Relaxed structures from a DFT study of a neutral Sn atom on Ge's site in clean Ge(111)-2×2 with adatoms

They can include metastable forms and reference structures, such as a clean host or a free molecule. Learned potentials proposed many of the starting structures, and made any amorphous part.

A slab (Ge122H12Sn), relaxed in r2SCAN+rVV10 with the first 36 atoms held:
135
Lattice="13.8573 0 0 6.9286 12.0007 0 0 0 30" pbc="T T F"
H 4.619 0 6
H 11.548 0 6
H 1.155 2 6
H 8.083 2 6
H 4.619 4 6
H 11.548 4 6
H 8.083 6 6
H 15.012 6 6
H 4.619 8.001 6
H 11.548 8.001 6
H 8.083 10.001 6
H 15.012 10.001 6
Ge 4.619 0 7.54
Ge 11.548 0 7.54
Ge 1.155 2 7.54
Ge 8.083 2 7.54
Ge 4.619 4 7.54
Ge 11.548 4 7.54
Ge 8.083 6 7.54
Ge 15.012 6 7.54
Ge 4.619 8.001 7.54
Ge 11.548 8.001 7.54
Ge 8.083 10.001 7.54
Ge 15.012 10.001 7.54
Ge 0 0 8.357
Ge 6.929 0 8.357
Ge 3.464 2 8.357
Ge 10.393 2 8.357
Ge 6.929 4 8.357
Ge 13.857 4 8.357
Ge 3.464 6 8.357
Ge 10.393 6 8.357
Ge 6.929 8.001 8.357
Ge 13.857 8.001 8.357
Ge 10.393 10.001 8.357
Ge 17.322 10.001 8.357
Ge 0.005 0.009 10.792
Ge 3.455 2.001 10.792
Ge 10.392 2 10.805
Ge 6.933 4.009 10.793
Ge 13.857 3.993 10.789
Ge 3.464 6 10.805
Ge 10.383 6.001 10.792
Ge 6.933 7.993 10.792
Ge 13.862 8.009 10.792
Ge 10.395 10.005 10.802
Ge 17.314 9.997 10.789
Ge 13.862 11.994 10.792
Ge 2.31 0.003 11.628
Ge 5.774 2 11.567
Ge 12.704 1.999 11.629
Ge 9.237 4.001 11.631
Ge 16.16 3.999 11.62
Ge 5.776 6 11.632
Ge 12.702 6.001 11.563
Ge 9.24 8.004 11.619
Ge 16.166 8 11.629
Ge 5.775 10 11.563
Ge 12.706 10.002 11.629
Ge 16.169 11.994 11.62
Ge 5.774 2 13.996
Ge 12.702 6.001 13.989
Ge 5.775 10.001 13.989
Ge 2.306 0.01 14.086
Ge 12.712 1.999 14.087
Ge 9.235 4.008 14.091
Ge 16.153 3.992 14.073
Ge 5.783 6.002 14.091
Ge 9.238 8 14.072
Ge 16.161 8.008 14.087
Ge 12.713 10.002 14.087
Ge 16.167 11.985 14.073
Ge 8.061 1.987 14.845
Ge 4.62 3.974 14.845
Ge 4.636 0.027 14.863
Ge 1.155 2 14.948
Ge 11.566 4.026 14.86
Ge 8.092 6.013 14.934
Ge 14.98 5.999 14.859
Ge 4.634 8.028 14.859
Ge 11.564 7.974 14.855
Ge 8.054 10.001 14.855
Ge 15.014 10 14.948
Ge 18.493 11.972 14.859
Ge 4.666 0.083 17.319
Ge 8.048 1.912 17.289
Ge 4.559 3.926 17.289
Ge 11.588 4.078 17.314
Ge 14.901 6.005 17.315
Ge 11.607 7.939 17.309
Ge 4.665 8.075 17.313
Ge 8 10.024 17.309
Ge 18.535 11.907 17.315
Ge 14.993 1.997 17.425
Ge 8.14 6.101 17.398
Ge 15.017 9.982 17.424
Ge 10.427 1.978 17.746
Ge 17.287 6.018 17.745
Ge 10.397 10.005 17.732
Ge 0.004 0.004 18.27
Ge 3.428 1.99 18.281
Ge 13.855 3.995 18.274
Ge 10.416 6.023 18.275
Ge 6.936 8.033 18.275
Ge 13.859 8.006 18.269
Ge 17.318 9.995 18.273
Ge 13.866 11.965 18.279
Sn 6.935 4.013 18.366
Ge 10.355 2.02 20.143
Ge 3.479 5.988 20.143
Ge 10.381 10.006 20.127
Ge 6.844 0.141 20.789
Ge 3.624 2.004 20.79
Ge 13.765 4.145 20.776
Ge 10.558 6.007 20.782
Ge 13.764 7.849 20.766
Ge 6.841 8.147 20.782
Ge 17.488 10 20.774
Ge 20.689 11.852 20.767
Ge 6.831 3.847 21.013
Ge 9.293 0.089 21.3
Ge 12.592 1.995 21.287
Ge 16.21 4.096 21.302
Ge 16.208 7.911 21.29
Ge 9.287 8.094 21.298
Ge 12.59 9.994 21.286
Ge 9.279 11.909 21.292
Ge 9.301 3.912 21.367
Ge 5.653 6.014 21.365
Ge 12.702 5.999 22.037
Ge 19.626 10.002 22.037
Ge 5.725 1.919 22.118
Ge 10.436 1.977 22.742
Ge 17.273 6.032 22.743
Ge 10.389 10.001 22.721

A slab (Ge122H12Sn), relaxed in r2SCAN+rVV10 with the first 36 atoms held:
135
Lattice="13.8573 0 0 6.9286 12.0007 0 0 0 30" pbc="T T F"
H 4.619 0 6
H 11.548 0 6
H 1.155 2 6
H 8.083 2 6
H 4.619 4 6
H 11.548 4 6
H 8.083 6 6
H 15.012 6 6
H 4.619 8.001 6
H 11.548 8.001 6
H 8.083 10.001 6
H 15.012 10.001 6
Ge 4.619 0 7.54
Ge 11.548 0 7.54
Ge 1.155 2 7.54
Ge 8.083 2 7.54
Ge 4.619 4 7.54
Ge 11.548 4 7.54
Ge 8.083 6 7.54
Ge 15.012 6 7.54
Ge 4.619 8.001 7.54
Ge 11.548 8.001 7.54
Ge 8.083 10.001 7.54
Ge 15.012 10.001 7.54
Ge 0 0 8.357
Ge 6.929 0 8.357
Ge 3.464 2 8.357
Ge 10.393 2 8.357
Ge 6.929 4 8.357
Ge 13.857 4 8.357
Ge 3.464 6 8.357
Ge 10.393 6 8.357
Ge 6.929 8.001 8.357
Ge 13.857 8.001 8.357
Ge 10.393 10.001 8.357
Ge 17.322 10.001 8.357
Ge 0.005 0.01 10.795
Ge 3.456 2 10.795
Ge 10.4 1.988 10.795
Ge 6.919 4.009 10.782
Ge 13.865 3.993 10.794
Ge 3.465 6.002 10.809
Ge 10.39 6.014 10.782
Ge 6.931 7.996 10.794
Ge 13.862 8.008 10.795
Ge 10.391 10.001 10.809
Ge 17.31 10.002 10.795
Ge 13.86 11.99 10.794
Ge 9.238 4.001 11.529
Ge 2.309 0.002 11.636
Ge 5.775 1.996 11.571
Ge 12.708 2.003 11.638
Ge 2.312 3.998 11.635
Ge 5.777 6.005 11.638
Ge 12.706 5.997 11.571
Ge 9.233 8 11.638
Ge 16.166 8.002 11.636
Ge 12.703 9.998 11.636
Ge 19.629 10.004 11.569
Ge 16.162 11.997 11.638
Ge 5.744 1.979 14.001
Ge 12.736 6.016 14
Ge 19.628 10.006 13.996
Ge 2.305 0.008 14.095
Ge 12.746 1.986 14.1
Ge 2.31 3.992 14.096
Sn 9.233 4.009 14.12
Ge 5.755 6.023 14.101
Ge 9.228 8.028 14.101
Ge 16.162 8.009 14.095
Ge 12.709 9.996 14.096
Ge 16.157 11.956 14.1
Ge 4.619 0.009 14.873
Ge 7.985 1.888 14.921
Ge 4.639 3.972 14.872
Ge 11.694 4.029 14.921
Ge 15.004 6.005 14.873
Ge 11.562 7.969 14.872
Ge 18.477 8.046 14.872
Ge 8.044 10.023 14.872
Ge 18.491 11.976 14.873
Ge 1.179 1.994 14.962
Ge 8.019 6.112 15.016
Ge 15.006 9.977 14.962
Ge 4.663 0.074 17.331
Ge 4.66 3.924 17.327
Ge 14.926 5.999 17.331
Ge 11.593 7.927 17.327
Ge 18.518 8.082 17.329
Ge 7.992 10.005 17.329
Ge 18.521 11.924 17.328
Ge 1.158 2.002 17.441
Ge 7.984 1.979 17.362
Ge 11.615 4.076 17.362
Ge 15.009 9.999 17.441
Ge 8.068 6.027 17.475
Ge 10.394 1.999 17.751
Ge 3.467 6.002 17.757
Ge 10.391 9.999 17.757
Ge 13.86 0.008 18.292
Ge 3.461 1.998 18.292
Ge 6.927 4.007 18.29
Ge 13.877 3.995 18.317
Ge 10.388 6.005 18.29
Ge 6.92 8.016 18.319
Ge 13.861 8.002 18.292
Ge 17.313 10.002 18.292
Ge 13.852 11.981 18.317
Ge 10.384 2.015 20.147
Ge 17.312 6.017 20.152
Ge 10.383 10.018 20.152
Ge 6.836 0.143 20.813
Ge 3.632 2.009 20.795
Ge 6.835 3.864 20.792
Ge 13.78 4.152 20.813
Ge 10.557 6.013 20.793
Ge 13.766 7.86 20.795
Ge 6.833 8.166 20.815
Ge 17.487 10.013 20.795
Ge 20.693 11.864 20.795
Ge 9.287 0.099 21.316
Ge 12.592 2.008 21.316
Ge 9.285 3.92 21.312
Ge 2.368 4.1 21.325
Ge 5.664 6.011 21.317
Ge 16.215 7.92 21.318
Ge 9.284 8.101 21.317
Ge 12.587 10 21.326
Ge 9.284 11.919 21.319
Ge 5.77 2.008 22.055
Ge 12.697 6.008 22.055
Ge 19.62 10.02 22.068
Ge 10.389 2.007 22.743
Ge 3.468 6.009 22.749
Ge 10.384 10.001 22.749

A slab (Ge122H12Sn), relaxed in r2SCAN+rVV10 with the first 36 atoms held:
135
Lattice="13.8573 0 0 6.9286 12.0007 0 0 0 30" pbc="T T F"
H 4.619 0 6
H 11.548 0 6
H 1.155 2 6
H 8.083 2 6
H 4.619 4 6
H 11.548 4 6
H 8.083 6 6
H 15.012 6 6
H 4.619 8.001 6
H 11.548 8.001 6
H 8.083 10.001 6
H 15.012 10.001 6
Ge 4.619 0 7.54
Ge 11.548 0 7.54
Ge 1.155 2 7.54
Ge 8.083 2 7.54
Ge 4.619 4 7.54
Ge 11.548 4 7.54
Ge 8.083 6 7.54
Ge 15.012 6 7.54
Ge 4.619 8.001 7.54
Ge 11.548 8.001 7.54
Ge 8.083 10.001 7.54
Ge 15.012 10.001 7.54
Ge 0 0 8.357
Ge 6.929 0 8.357
Ge 3.464 2 8.357
Ge 10.393 2 8.357
Ge 6.929 4 8.357
Ge 13.857 4 8.357
Ge 3.464 6 8.357
Ge 10.393 6 8.357
Ge 6.929 8.001 8.357
Ge 13.857 8.001 8.357
Ge 10.393 10.001 8.357
Ge 17.322 10.001 8.357
Ge 0.006 0.008 10.795
Ge 3.437 2.001 10.782
Ge 10.396 2.001 10.808
Ge 6.942 4.024 10.782
Ge 13.863 3.994 10.795
Ge 10.383 6 10.795
Ge 17.319 6.004 10.808
Ge 6.931 7.993 10.795
Ge 13.86 8.01 10.795
Ge 10.391 9.998 10.808
Ge 17.312 10.003 10.795
Ge 13.87 11.978 10.782
Ge 5.774 2 11.447
Ge 9.241 0.001 11.64
Ge 12.708 2 11.637
Ge 9.242 3.998 11.639
Ge 16.166 4.004 11.64
Ge 5.771 6.002 11.64
Ge 12.702 6 11.569
Ge 9.235 7.996 11.637
Ge 16.164 8.005 11.636
Ge 5.774 10.001 11.568
Ge 12.7 9.999 11.64
Ge 9.238 11.997 11.639
Sn 5.774 1.999 14.006
Ge 12.703 6 13.995
Ge 5.774 10 13.995
Ge 12.716 2 14.098
Ge 9.267 4.023 14.103
Ge 16.133 4.014 14.103
Ge 5.778 6.037 14.103
Ge 9.231 7.988 14.098
Ge 16.16 8.013 14.097
Ge 12.707 9.964 14.103
Ge 9.204 11.987 14.103
Ge 16.196 11.978 14.103
Ge 8.177 1.999 14.924
Ge 11.588 4.033 14.875
Ge 4.573 4.08 14.924
Ge 14.964 6.018 14.875
Ge 11.557 7.948 14.875
Ge 18.486 8.051 14.875
Ge 8.035 9.982 14.875
Ge 11.501 11.919 14.924
Ge 18.517 11.966 14.875
Ge 1.158 2 14.963
Ge 8.082 5.997 14.963
Ge 15.011 10.003 14.963
Ge 11.595 4.079 17.331
Ge 14.92 6.004 17.331
Ge 11.591 7.919 17.331
Ge 18.519 8.082 17.331
Ge 7.992 9.999 17.331
Ge 18.525 11.922 17.331
Ge 4.65 0.056 17.366
Ge 8.019 2.001 17.366
Ge 15.008 2.001 17.44
Ge 4.651 3.944 17.366
Ge 8.084 6.004 17.44
Ge 15.013 9.999 17.44
Ge 10.412 1.998 17.781
Ge 17.314 6.014 17.781
Ge 10.385 9.983 17.781
Ge 0.005 0.003 18.295
Ge 3.453 2 18.298
Ge 6.935 4.01 18.298
Ge 13.862 3.997 18.295
Ge 10.387 5.997 18.296
Ge 6.929 7.995 18.295
Ge 13.858 8.006 18.295
Ge 17.316 10.003 18.295
Ge 13.863 11.991 18.297
Ge 10.389 2.015 20.172
Ge 17.311 6.019 20.172
Ge 10.383 10.011 20.172
Ge 6.844 0.147 20.802
Ge 3.628 2.008 20.802
Ge 6.84 3.863 20.802
Ge 13.773 4.151 20.799
Ge 10.559 6.007 20.799
Ge 13.765 7.862 20.799
Ge 6.841 8.149 20.798
Ge 17.487 10.011 20.799
Ge 20.697 11.861 20.799
Ge 9.292 0.1 21.326
Ge 12.6 2.005 21.33
Ge 9.289 3.916 21.331
Ge 16.218 4.101 21.327
Ge 5.661 6.006 21.327
Ge 16.211 7.925 21.336
Ge 9.286 8.092 21.331
Ge 12.589 10.004 21.327
Ge 9.286 11.915 21.331
Ge 5.772 2.003 22.052
Ge 12.701 6.003 22.054
Ge 19.629 10.003 22.053
Ge 10.402 2.004 22.767
Ge 17.314 6.014 22.767
Ge 10.385 9.995 22.767
